1. Sr2BaBN3 in P4/mmm: DFT (r2SCAN) volume 19.1 Å³/atom
2. CoPt2Ni in R-3m, (11-20) face, 8.0 Å film: HISS (remark: doubtful: it includes the strain energy of another functional's geometry) surface energy γ 2.09 J/m^2
3. ordered Sc0.875Al0.125N in P2/m, C_N (site 3 of 4), 1 in 16: r²SCAN+rVV10 substitution energy 4.33 eV
4. Co2Pd2Ni in I4mm, (110) face, 7.4 Å film: hybrid DFT (HSE06) electron work function 4.50 eV